non-crystalline In-Ga oxide of metal composition In:Ga = 1:1, O atom (bonded to 1 In and 2 Ga; 3.00 Å from the defect) at an O vacancy with one H 3.2 Å away (charge -1; as H on metal; the missing O was bonded to 1 In and 2 Ga; the metals nearest to the vacant site are In at 1.7 Å, Ga at 1.7 Å, Ga at 2.2 Å, Ga at 2.6 Å and Ga at 3.5 Å) | LAK on r²SCAN geometries (remark: such values missed their lab check; a learned potential made the glass; metals trap two of the electrons, and in HSE06 such forms are almost never as stable as charge +1; includes a lasting rearrangement of the glass) | quadrupole coupling C_Q of ¹⁷O: 5.32 MHz
Si(100)-(2×1), with one NH2 and one H on each dimer, and every NH2 on the same side of the row, band of the Mo-Cl stretch of Cl bonded to Mo (mixed with the wag of NH2 bonded to Si; motion of the slab's own bonds; 2 modes per cell) at the reacting site after the step N-H* + MoO2Cl2 → N-MoO2Cl* + HCl, 1.2 nm² cell | PBEsol (remark: the product may have lower forms) | harmonic wavenumber (intensity-weighted mean): 424 cm-1
subsurface interstitial N in stepped Ir(211), the most weakly bound atom of an adsorbed layer of 5.5 N atoms/nm² (4 per cell), with the others left on the surface, most stable site up to 2.15 Å deep | RPBE on rescaled rev-vdW-DF2 geometries (remark: the same calculation in rev-vdW-DF2 missed its lab check on pure metals; reference state: metastable, as a structure with two adatoms bonded lies lower) | energy relative to N on the surface: 1.82 eV
one P atom adsorbed on a monolayer of h-BN | r²SCAN+rVV10 (remark: functionals disagree on its spin) | distance to the nearest N atom (at the easiest hop's saddle): 3.42 Å | height above the clean surface's outermost atom (at the easiest hop's saddle): 3.38 Å | Bader charge (at the easiest hop's saddle): 0.01 e | magnitude of its Hirshfeld spin moment (at the easiest hop's saddle): 2.88 μB
reaction MoH2Cp2* → MoH2(cyclo[CCHCHCHCH])(Cp)* + H* on Mo(110) | harmonic transition-state theory on optB88-vdW//rev-vdW-DF2 (remark: the same calculation in rev-vdW-DF2 missed its lab check on barriers; an adsorbate's ring lies on the surface, and has nearly left its metal; it probably has a faster way to split) | log10 of the forward rate constant in s⁻¹ (200 °C): 3.8 | log10 of the forward rate constant in s⁻¹ (300 °C): 5.4 | log10 of the forward rate constant in s⁻¹ (400 °C): 6.6 | log10 of the backward rate constant in s⁻¹ (300 °C, per site at unit coverages): -1.8
monoclinic (P21/c) Hf0.5Zr0.5O2 with Y on 6.25% of the cation sites and Cl on 3.12% of the anion sites, stress-free, one quasi-random Hf15Zr15Y2O62Cl2 cell | LDA (remark: not checked against measurements) | shortest edge of the pseudocubic cell: 5.092 Å | middle edge of the pseudocubic cell: 5.212 Å | longest edge of the pseudocubic cell: 5.228 Å
Sn-doped monoclinic ZrO<sub>2</sub> (P21/c) with 6.25% of cation sites substituted, clamped to the polar phase's (001) plane at 0% biaxial strain, in its own lowest orientation, one quasi-random Zr30Sn2O64 cell | HSE06 on r²SCAN+rVV10 geometries (remark: not checked against measurements) | energy relative to the polar Pca21 film: -46.3 meV per formula unit
α-cristobalite SiO2(101) with 4.9 single silanols per nm², gain peak (mostly the C-O stretch of CO bonded to Ru; the lower in wavenumber of 2 such) in the infrared difference spectrum (after less before, reacting groups only, field normal to the surface, 20 cm-1 line width) of the step Ru(chd)(CO)3 → Ru(chd)(CO)2* + CO (chd = 1,3-cyclohexadiene), 1.6 nm² cell | r²SCAN+rVV10 (remark: such values missed their lab check in r2SCAN+rVV10; the product may have lower forms) | harmonic wavenumber: 1928 cm-1
the reaction SiH2I2* → SiH2I* + I* on Si-terminated IrSi(011) (axes b < a < c) precovered with 19.1 Ir per nm², 1.57 nm² cell | rev-vdW-DF2 (remark: not checked against measurements; it may split as it lands; the surface itself rearranges; an adsorbed state may be short-lived) | reaction energy (each species adsorbed separately): -1.91 eV
gaseous GeH3(hmds), name: (bis(trimethylsilyl)amino)germane | B2GP-PLYP-D3(BJ)//ωB97X-D3(BJ) (remark: not checked against measurements; the ion is at best metastable) | adiabatic electron affinity: -0.58 eV | anion vertical detachment energy: 1.61 eV
amorphous SiOₓ with x = 1.75 (modelled as Si40O70), one He atom, at one cell's bottleneck, in a ring of 10 Si and 9 O atoms, centred 2.19 Å from the nearest atom of the undisturbed glass, closest contact He to O 2.36 Å, at the transition state | r²SCAN+rVV10 (remark: the glass is a bond-switching model) | Bader charge of He: -0.02 e | largest displacement of an atom of the glass: 0.22 Å | strain energy of the glass: 0.06 eV
indium gallium zinc oxide (ZnInGaO<sub>4</sub>) (space group R3m), Y<sub>Ga</sub>, ordered model, neutral, 1e20 defects/cm³ | r²SCAN + T-matrix and Boltzmann transport (remark: this method missed its lab check; the real, disordered material conducts heat much less well) | mean phonon-defect scattering rate (1.5 THz): 0.69 ns⁻¹ | mean phonon-defect scattering rate (2 THz): 5.5 ns⁻¹
zinc blende gallium arsenide, Nb<sub>Ga</sub>, charge +1, 1 unpaired electron | r²SCAN | displacement of Nb from the lattice site: 0.00 Å
H-covered GaP(001)-2×2, neutral Si atom on P's site, one H on each dimer, 1.18 nm² cell | r²SCAN+rVV10 | mean length of the Si atom's bonds to the host (in the top atomic layer (a covered site)): 2.41 Å | mean length of the Si atom's bonds to the host (in the top atomic layer (a threefold site next to one anion)): 2.37 Å | mean length of the Si atom's bonds to the host (in the third atomic layer): 2.41 Å | mean length of the Si atom's bonds to the host (in the fifth atomic layer): 2.37 Å | mean length of the Si atom's bonds to the host (in the seventh atomic layer): 2.37 Å | mean length of the Si atom's bonds to the host (in the ninth atomic layer): 2.36 Å
zinc blende ZnS, Pb<sub>Zn</sub>, net spin 1 μB at charge +1 and 0 μB at charge 0 | HSE06 | mass-weighted displacement ΔQ between the charge states (+1/0): 1.78 amu^½ Å | largest displacement of an atom between the charge states (+1/0): 0.12 Å
monoclinic ZrO2 (space group P21/c), C on O's site next to Ti on Zr's site, charge -2, on the O site with 4 Zr at 2.15 to 2.27 Å, atom: C with 1 Ti at 1.90 Å and 3 Zr at 2.17 to 2.22 Å, part of the defect | r²SCAN ΔSCF (remark: such values missed their lab check) | initial-state part of the C 1s shift (relative to interstitial C at charge +4): -9.94 eV
MgZnSe2 (space group P-4m2), B on Se's site, an ordered alloy, in the growth that favours it most, with chemical potentials relative to the elements of 0 eV for B and -1.66 eV for Se | r²SCAN+rVV10 with HSE06 band edges (remark: not checked against measurements) | formation energy with Fermi level at valence band top (charge +3): 1.75 eV | formation energy with Fermi level at valence band top (charge +2): 2.87 eV | formation energy with Fermi level at valence band top (charge 0): 4.58 eV | formation energy with Fermi level at valence band top (charge -1): 6.05 eV | formation energy with Fermi level at valence band top (charge -2): 8.82 eV
Si(001) with an overlayer of Si<sub>2</sub>N<sub>2</sub>O, Si atom (bonded to 1 H at 1.48 Å, 2 N at 1.64 to 1.71 Å and 1 O at 1.77 Å; 2.3 Å from the defect's centre; 3.7 Å into the amorphous Si2N2O from the interface) at an N vacancy (charge +1; 2.7 Å into the amorphous Si2N2O from the interface) in a stack | r²SCAN ΔSCF on HSE06 geometries (remark: atoms' shifts narrowly missed their lab check; one small model of the interface; atoms move off their sites; the frozen core made Si's shifts 12% too large in test molecules; includes this model's interface dipole) | core-level Si 2p binding-energy shift (relative to the mean line inside the Si without the defect): 3.47 eV
bare rutile SnO2(110), ordered monolayer of the alcohol C8H18O (R-OH → RO* + H*, R = octyl, H* on a surface anion), 3.11 molecules per nm², 2 per cell | BEEF-vdW on rev-vdW-DF2 geometries (remark: this kind of calculation missed its lab check; sensitive to the slab's thickness; such changes were mostly too negative) | change in work function on coating (the step in the vacuum level, with no band bending): -1.15 eV
V_As near the In<sub>0.5</sub>Ga<sub>0.5</sub>As/InP(001) interface, with the In<sub>0.5</sub>Ga<sub>0.5</sub>As pseudomorphic, 0.8 Å into the In0.5Ga0.5As from interface 1, at a site bonded to 1 Ga + 3 In | r²SCAN (remark: one site in one model; the same calculation in HSE06 missed its lab check) | effective correlation energy U (charge +2): -0.42 eV | effective correlation energy U (charge +1): 1.18 eV | effective correlation energy U (charge 0): -0.11 eV
reaction RhCl(CO)<sub>2</sub>* + O* → RhCl(CO)* + CO<sub>2</sub>* on Rh(211) precovered with 7.5 O per nm², 1.07 nm² cell | r²SCAN+rVV10//rev-vdW-DF2 (remark: the same calculation in rev-vdW-DF2 missed its lab check on clean surfaces' barriers; the barrier may be too high, as the path starts above the reactants' lowest state; the layer rearranges into a higher form than its reference, and a lower one may exist; the clean surface's value is doubtful; the barrier may be too low, as DFT didn't follow the whole path; the slab's lower magnetic state isn't used; it binds differently on the clean surface) | energy of the transition state less that on the clean surface, both relative to the gas: 3.17 eV
luzonite Ga<sub>3</sub>AlAs<sub>4</sub> (space group P-43m), Pb<sub>Al</sub>, an ordered alloy, with the pure elements as reservoirs | rev-vdW-DF2 with HSE06 band edges (remark: not checked against measurements) | formation energy with Fermi level in mid gap: 2.14 eV | most stable charge with Fermi level in mid gap: 1 e
C interstitial near the amorphous Al<sub>2</sub>O<sub>3</sub>/amorphous InGa<sub>3</sub>Zn<sub>2</sub>O<sub>8</sub> interface, 0.8 Å into the amorphous InGa3Zn2O8 from interface 2, bonded to 1 Ga + 2 O at charge +2, bonded to 1 Ga + 1 In + 1 O at charge 0 | HSE06 (remark: one site in one model; shallow levels aren't counted; includes a wider rearrangement of the stack) | stable charge across the gap of amorphous InGa3Zn2O8: 2 e
HZO (HfZrO<sub>4</sub>) (space group Pc), N<sub>O</sub>-W<sub>Hf</sub> complex, polar orthorhombic phase, Hf and Zr in alternate (001) planes, charge 0, spin 1/2, on the O site with 2 Hf and 1 Zr at a mean 2.11 Å, about C1 symmetry, nucleus: W with 1 N at 1.77 Å and 5 O at 1.99 to 2.30 Å, part of the defect and with the most spin | HSE06 (remark: transition-metal guests' couplings missed their lab check; the orbital term is left out, and may be large; the isotropic part lacks core polarization; in a test radical the isotropic part was over 25% off the all-electron value) | axial ¹⁸³W hyperfine coupling b (A∥ = a + 2b): -35.6 MHz
pristine W(110) slab, gain peak (mostly the symmetric C-H stretch of CH2 bonded to C and S) in the infrared difference spectrum (after less before, reacting groups only, field normal to the surface, 20 cm-1 line width) of the step EtSH → SEt* + H* (EtSH dissociates at a bond to H), 1.1 nm² cell | r²SCAN+rVV10 (remark: not checked against measurements; the product may have lower forms) | infrared intensity gained (per cell, as that of one line of the same height): 1.4 km/mol
α-Al2O3 (space group R-3c), Zn on Al's site next to Zn on Al's site, charge +1, spin 3/2, about C1 symmetry | r²SCAN on HSE06 geometries (remark: the ground state is unsure) | net spin on all the Al atoms: -0.04 electrons | net spin on all the O atoms: 2.69 electrons | net spin on all the Zn atoms: 0.35 electrons
As vacancy near the interface of Al<sub>2</sub>O<sub>3</sub> on As-terminated In<sub>0.5</sub>Ga<sub>0.5</sub>As(001), 9.7 Å into the In0.5Ga0.5As from interface 1, the upper As-terminated (001) face of In0.5Ga0.5As against Al2O3, at a site bonded to 2 Ga + 2 In | HSE06 (remark: one site in one model) | net spin moment (charge state +1): 0.00 μB | shortest distance across the vacancy, In-In (charge state +1): 3.04 Å
decomposition of SiH<sub>3</sub>Cl* into SiH<sub>3</sub>* and Cl* over Si-terminated C54 TiSi<sub>2</sub>(111) with C<sub>6</sub>H<sub>6</sub> preadsorbed at 1.7 × 10¹⁴ cm⁻², 1.82 nm² cell | RPBE//rev-vdW-DF2 (remark: only an estimate, as no saddle converged) | reverse activation barrier from the separately adsorbed products: 0.45 eV | energy of the transition state relative to the gas-phase reactant: 0.45 eV
a-In–Ga–Zn–O with cation ratio In:Ga:Zn = 2:3:1, In atom (bonded to 6 O; 2.77 Å from the defect) at interstitial H (charge -1; as a hydroxyl; nearest metals Ga at 2.3 Å, Ga at 2.4 Å, In at 2.7 Å, In at 2.8 Å and In at 3.0 Å) | r²SCAN (remark: not checked against measurements; a learned potential made the glass; metals trap two of the electrons, and in HSE06 such forms are almost never as stable as charge +1; includes a lasting rearrangement of the glass; without the cell's charged background, about 0.2 eV higher per unit of positive charge; with the core hole its sign may differ) | initial-state In 1s binding-energy shift (relative to its element's mean in the defect-free film): 0.39 eV | initial-state In 1s binding-energy shift (relative to the same atom without the defect): 0.24 eV
rhodium aluminide (RhAl) (space group Pm-3m), in shear on (110) along [1-11], other stresses relaxed | r²SCAN | shear modulus (at small strain): 117 GPa
gaseous c-C4F6, name: hexafluorocyclobutene | binary-encounter-Bethe (BEB) theory on G0W0 levels//ωB97X-D3(BJ) (remark: not checked against measurements) | total electron-impact ionization cross section at 12 eV: 0.0160 Å² | total electron-impact ionization cross section at 15 eV: 0.310 Å² | total electron-impact ionization cross section at 20 eV: 1.65 Å² | total electron-impact ionization cross section at 30 eV: 5.45 Å² | total electron-impact ionization cross section at 50 eV: 9.92 Å² | total electron-impact ionization cross section at 70 eV: 11.9 Å²
monoclinic hafnia, Ba<sub>Hf</sub>-Nb<sub>Hf</sub> complex, charge 0, spin 1/2, about C1 symmetry, nucleus: Hf with 7 O at 2.03 to 2.22 Å, 2.17 Å from the atom with the most spin | HSE06 (remark: this charge is never the stable one; the isotropic part lacks core polarization) | isotropic ¹⁷⁷Hf hyperfine coupling a: -9.73 MHz | axial ¹⁷⁷Hf hyperfine coupling b (A∥ = a + 2b): -0.54 MHz